Simulation summary

Within DFT (r2SCAN), B1 Ir1 Zn1 (P21/m) is found to have a reflectance at a wavelength of 450 nm of 43 %, a reflectance at a wavelength of 550 nm of 49 %, a reflectance at a wavelength of 633 nm of 49 % and a reflectance at a wavelength of 650 nm of 49 %.

Within DFT (r2SCAN), A15 Mo3Ga (Pm-3n) is found to have a reflectance at a wavelength of 450 nm of 58 %, a reflectance at a wavelength of 550 nm of 59 %, a reflectance at a wavelength of 633 nm of 58 % and a reflectance at a wavelength of 650 nm of 58 %.

Within DFT (r2SCAN), C1 F1 La1 (C2/m) is found to have a reflectance at a wavelength of 450 nm of 19 %, a reflectance at a wavelength of 550 nm of 32 %, a reflectance at a wavelength of 633 nm of 36 % and a reflectance at a wavelength of 650 nm of 37 %.

Within DFT (r2SCAN), SrMgPd (P-62m) is found to have a reflectance at a wavelength of 450 nm of 45 %, a reflectance at a wavelength of 550 nm of 61 %, a reflectance at a wavelength of 633 nm of 74 % and a reflectance at a wavelength of 650 nm of 75 %.

Ge1 Ni2 Zr2 (P4/mbm) was studied in DFT (r2SCAN), where its reflectance at a wavelength of 450 nm equals 54 %, its reflectance at a wavelength of 550 nm equals 55 %, its reflectance at a wavelength of 633 nm equals 54 % and its reflectance at a wavelength of 650 nm equals 55 %.

Ag1 Bi1 Ca1 (Pnma) was studied in r2SCAN+rVV10, where its reflectance at a wavelength of 450 nm equals 54 %, its reflectance at a wavelength of 550 nm equals 51 %, its reflectance at a wavelength of 633 nm equals 46 % and its reflectance at a wavelength of 650 nm equals 45 %.

Within DFT (r2SCAN), Hf6 In1 Zr1 (Amm2) is found to have a reflectance at a wavelength of 450 nm of 49 %, a reflectance at a wavelength of 550 nm of 62 %, a reflectance at a wavelength of 633 nm of 58 % and a reflectance at a wavelength of 650 nm of 57 %.

Ge2 Hf5 Sn1 (I4/mcm) was studied in DFT (r2SCAN), where its reflectance at a wavelength of 450 nm equals 43 %, its reflectance at a wavelength of 550 nm equals 45 %, its reflectance at a wavelength of 633 nm equals 47 % and its reflectance at a wavelength of 650 nm equals 47 %.

Ba2 Ca1 Pt1 Sr1 (P4/mmm) was studied in DFT (r2SCAN), where its reflectance at a wavelength of 450 nm equals 28 %, its reflectance at a wavelength of 550 nm equals 58 %, its reflectance at a wavelength of 633 nm equals 59 % and its reflectance at a wavelength of 650 nm equals 58 %.

Within DFT (r2SCAN), Ca3 Pd8 Y1 (R3m) is found to have a reflectance at a wavelength of 450 nm of 51 %, a reflectance at a wavelength of 550 nm of 55 %, a reflectance at a wavelength of 633 nm of 58 % and a reflectance at a wavelength of 650 nm of 59 %.

Within DFT (r2SCAN), Al2 Pt9 Sn1 (P4/mmm) is found to have a reflectance at a wavelength of 450 nm of 64 %, a reflectance at a wavelength of 550 nm of 63 %, a reflectance at a wavelength of 633 nm of 64 % and a reflectance at a wavelength of 650 nm of 64 %.

Within DFT (r2SCAN), Ir2 Ni2 W3 (Cmmm) is found to have a reflectance at a wavelength of 450 nm of 61 %, a reflectance at a wavelength of 550 nm of 61 %, a reflectance at a wavelength of 633 nm of 62 % and a reflectance at a wavelength of 650 nm of 62 %.

Within DFT (r2SCAN), CaNpP2 (R-3m) is found to have a reflectance at a wavelength of 450 nm of 39 %, a reflectance at a wavelength of 550 nm of 35 %, a reflectance at a wavelength of 633 nm of 35 % and a reflectance at a wavelength of 650 nm of 35 %.

Within DFT (r2SCAN), Cu2 Sr1 (C2/m) is found to have a reflectance at a wavelength of 450 nm of 50 %, a reflectance at a wavelength of 550 nm of 57 %, a reflectance at a wavelength of 633 nm of 63 % and a reflectance at a wavelength of 650 nm of 64 %.

Within DFT (r2SCAN), Pd2 Y1 Zn1 (Pmmn) is found to have a reflectance at a wavelength of 450 nm of 45 %, a reflectance at a wavelength of 550 nm of 46 %, a reflectance at a wavelength of 633 nm of 51 % and a reflectance at a wavelength of 650 nm of 55 %.

Ba1 Bi2 Pt2 (P21/m) was studied in r2SCAN+rVV10, where its reflectance at a wavelength of 450 nm equals 40 %, its reflectance at a wavelength of 550 nm equals 43 %, its reflectance at a wavelength of 633 nm equals 49 % and its reflectance at a wavelength of 650 nm equals 50 %.